Within PBEsol, InGa₂As₃ (Cm, No. 8) is found to have an energy relative to the Pm ordering with 50% unlike pairs of 6.597 meV per atom.
Within HSEsol, Sn4S5Se3 (Pm) (Pm order with 33% unlike pairs) (remark: doubtful: it includes the strain energy of another functional's geometry) is found to have an energy relative to the Pm ordering with 50% unlike pairs of 3.749 meV per atom.
MgZnGe₂O₄ (Pm, No. 6) (ordering with Pm symmetry, 58% of pairs unlike) was studied in r2SCAN, where its energy relative to the Pm ordering with 50% unlike pairs equals -67.86 meV per atom.
Within r2SCAN+rVV10, Mo₄S₅Se₃ (Pm, No. 6) (ordering with Pm symmetry, 55% of pairs unlike) (remark: doubtful: it includes the strain energy of another functional's geometry) is found to have an energy relative to the Pm ordering with 50% unlike pairs of -1.060 meV per atom.
Within LDA, In₂SeS (Pm, No. 6) (ordering with Pm symmetry, 56% of pairs unlike) (remark: doubtful: it includes the strain energy of another functional's geometry) is found to have an energy relative to the Pm ordering with 50% unlike pairs of -1.027 meV per atom.